Formula & Symmetry & System & Theory & Remark & Result \\
\hline
orthorhombic Fe4 Ni5 Pd1 & Pmmm & - & HSE06 & - & total magnetic moment per atom 1.64 μ_B/atom \\
tetragonal Co1 Cu1 La1 P2 & I-4m2 & (100) surface, film thickness 3.9 Å & PBEsol & - & N(E) within ~0.2 eV of E$_F$ 0.524 states/eV per atom \\
orthorhombic Fe3 Ir1 & Pmmn & (100) surface, film thickness 8.0 Å & PBEsol & doubtful & total magnetic moment per atom 0.44 μ_B/atom \\
trigonal Cl6 K1 Li1 Pd1 & P312 & (11-20) surface, film thickness 9.4 Å & rSCAN & - & theoretical electronic band gap 0.46 eV \\
tetragonal Au2 In1 Pd1 & P4/mmm & neutral Pd monovacancy, supercell of 32 atoms & LDA & - & N(E) within ~0.4 eV of E$_F$ 0.383 states/eV per atom \\
orthorhombic Ag1 Co1 F4 & Cmmm & (010) surface, film thickness 14.5 Å & HSE06 & not the ground state & E$_{surf}$ 0.13 J/m^2 \\
tetragonal Be1 Cd4 S5 & I-4 & - & PBEsol & - & volume per atom 22.1 Å3/atom \\
rhombohedral Co2 Fe1 Ni1 & R3m & (11-20) surface, film thickness 6.2 Å & HSE06 & doubtful: the run may have ended in a false, metastable or unconverged electronic or spin state & work function Φ 4.10 eV \\